DFT results

low-density a-InGaZnO4 (ρ = 4.75 g/cm³), O atom (bonded to 1 In and 2 Ga at 1.85 to 2.15 Å), defect-free quenched configuration #5; r2SCAN with semicore states (remark: such values missed their lab check; a learned potential made the glass); C_Q(¹⁷O) 5.32 MHz